First-principles data

[r2SCAN meta-GGA] InRh₄Y [F4̄3m, #216]: average volume per atom = 16.9 Å³ per atom